DFT results

Q: What does HSE06-D3(BJ)//r2SCAN+rVV10 give for the reaction H2(g) + CH3* → H* + CH4(g) (exchange with a surface group; the molecule's H atom bonds to the surface group's C atom, and the rest of the molecule stays on the surface) at a surface In atom on otherwise adsorbate-free InP(110) surface (a neighbouring P bears H, 1.47 nm² cell) (remark: not checked against measurements)?
A: The activation barrier relative to the adsorbed state is 1.31 eV, the apparent activation energy (TS relative to the separated reactants) is 1.18 eV, the E_a,rev (from adsorbed products) is 1.53 eV and the max(E_j − E_i) over all states i and later states j of the reaction path, including the desorbed state is 1.31 eV.

Q: What does HSE06-D3(BJ)//r2SCAN+rVV10 with a ωB97M-V cluster correction give for the etch step (*Ge)GeF3 + HCl(g) → *GeH + GeClF3(g) (HCl breaking the last Ge-Ge back bond; once the site has reacted with 2 HF) on Ge(111) with a single hydrogen atom chemisorbed on each first-layer germanium atom (1.25 nm² cell) (remark: r2SCAN+rVV10 missed its lab check on barriers; its electronic state is in doubt)?
A: The activation barrier relative to the adsorbed reactants is 2.77 eV and the E(TS) − E(separated reactants) is 2.46 eV.